{"compound": "(1̄11)-oriented monoclinic HfO₂ with a hydroxylated surface holding 2.3 terminal OH, 2.3 bridged OH and 2.3 H₂O per square nanometre", "system": "O atom (bonded to Mo, and to Hf of the surface) of intact adsorbed MoO2Cl2, θ = 0.76 nm⁻²", "method": "r2SCAN on r2SCAN+rVV10 geometries", "remark": "a bond of the surface opens", "O Bader charge (ground state) [e]": -0.99, "Bader charge of O with the core hole (hole charge included) [e]": -0.67, "change in adsorbate Bader electron population from the ground state to the core-hole state (overestimates electron transfer)": 0.32}
{"compound": "amorphous SiO₂ bearing 4.1 OH groups per square nanometer", "system": "surface O atom (bonded to H and Si, and to Al of the adsorbate; 0.5 Å below the adsorbate-free surface's top heavy atom) beside the adsorbed product of the step O-H* + O-AlBr2* → (O)2AlBr* + HBr (earlier: AlBr3 monomer binds at O-H and loses Br as HBr), θ = 0.69 nm⁻²", "method": "r2SCAN on r2SCAN+rVV10 geometries", "remark": "one small patch, and a learned potential made the glass; the surface is metastable, as it has a lower form; the product may have lower forms", "O Bader charge (ground state) [e]": -1.51, "Bader charge of O with the core hole (hole charge included) [e]": -0.93}
{"compound": "α-alumina", "system": "Co at an interstitial site, charge -1, atom: O with 3 Al at 1.84 to 1.90 Å and 1 Co at 1.85 Å, 1.9 Å from the defect", "method": "r²SCAN", "net Bader charge on O in the ground state [e]": -1.57, "change in O Bader charge relative to the perfect crystal [e]": 0.10}
{"compound": "La₂O₃(0001) (hexagonal, hydroxylated, 10.0 OH/nm²)", "system": "surface O atom (bonded to H and 2 La, and to Hf of the adsorbate; 0.2 Å above the adsorbate-free surface's top heavy atom) beside the adsorbed product of the step O-Hf(NEtMe)3* + H2O → O-Hf(NEtMe)2(OH)* + HNEtMe (earlier: Hf(NEtMe)4 binds at O-H and loses NEtMe as HNEtMe), θ = 0.83 nm⁻²", "method": "r2SCAN on r2SCAN+rVV10 geometries", "remark": "one of several forms of this termination; the surface is metastable, as it has a lower form; the product may have lower forms", "O Bader charge (ground state) [e]": -1.34}
{"compound": "hafnium silicate", "space_group": "I4₁/amd", "system": "vacancy-N pair (v_O–N_O), charge +3, atom: O with 1 N at 1.57 Å, 1 Si at 1.72 Å and 1 Hf at 2.16 Å, 1.6 Å from the defect", "method": "r²SCAN", "net Bader charge on O in the ground state [e]": -1.09, "change in O Bader charge relative to the perfect crystal [e]": 0.39}
{"compound": "HZO", "space_group": "Pc", "system": "La-La pair (La_Zr–La_Hf), polar orthorhombic phase, alternating Hf/Zr (001) layers, charge state 0", "method": "r²SCAN", "Bader atomic charge at a single O site (distance to defect centre: 3.1 Å) [e]": -1.32, "Bader atomic charge at a single O site (distance to defect centre: 3.2 Å) [e]": -1.31, "Bader atomic charge at a single O site (distance to defect centre: 3.3 Å) [e]": -1.35, "Bader atomic charge at a single O site (distance to defect centre: 3.7 Å) [e]": -0.72, "Bader atomic charge at a single O site (distance to defect centre: 3.8 Å) [e]": -1.30, "Bader atomic charge at a single O site (distance to defect centre: 3.9 Å) [e]": -1.30}
{"compound": "Si(111), with one Cl on each top Si atom", "system": "O atom (in O2Ru; bonded to Ru, and to Si of the surface) of reacted RuO4 (split into ClO2Ru (with Cl from the slab, on Si) and 2 × O (on Si)), coverage 0.87 per nm²", "method": "r2SCAN on r2SCAN+rVV10 geometries", "remark": "other products may be lower", "O Bader charge (ground state) [e]": -1.32}